DFT results

Crystal  Space group  Method  Result
TaVRuAl  F-43m  DFT (r2SCAN)  aluminum 3p occupation number per atom 2.4; centre of gravity of the occupied Al 3p states with respect to the Fermi energy -3.46 eV
BaYCo₂O₅  #1  hybrid DFT (HSE06)  magnitude of the largest Co magnetic moment within atomic spheres 2.84 Bohr magnetons; magnitude of the largest O magnetic moment within atomic spheres 0.28 Bohr magnetons
SrPd₃AgIn  #187  DFT (r2SCAN)  R(450 nm) 57 %; R(550 nm) 62 %; R(633 nm) 60 %; R(650 nm) 59 %
La₆RuGe₂  #189  DFT (r2SCAN)  Im ε_inter at ħω = 3 eV 17; Im ε_inter at ħω = 5 eV 6.4
K₅PdAuO₂  #123  r2SCAN+rVV10  volume 27.7 Å³/atom
Ge₂ON₂  #44  DFT (r2SCAN)  electron effective mass 0.34 m0
Nb2SeSBr2  Imm2  hybrid DFT (HSE06)  calculated minimum direct band gap 0.88 eV; calculated band gap in the presence of spin-orbit coupling 0.88 eV
Zr₂Ni₉Al  #123  DFT (r2SCAN)  ħω_p 2.36 eV; root-mean-square Fermi velocity 2.49 ×10⁵ m/s; figure of merit ρ0λ 33.7 ×10⁻¹⁶ Ω m²; minimum unscreened plasma frequency 2.13 eV; largest intraband plasma frequency 2.46 eV; ρ × λ (best axis) 30.6 ×10⁻¹⁶ Ω m²
C₈H₈Ag₂N₄O₅S  #2  hybrid DFT (HSE06)  calculated band gap Eg 2.48 eV
Mg₅AgAu₆  #71  DFT (r2SCAN)  volume 17.5 Å³/atom
CaAu₄Si₂  #65  DFT (r2SCAN)  Ca-3d N(EF) per eV per Ca atom 0.41; Au-5d N(EF) per eV per Au atom 0.097; Si-3p N(EF) per eV per Si atom 0.37
Sr₂CoSnO₆  #123  r2SCAN+U  heat of formation -2.18 eV per atom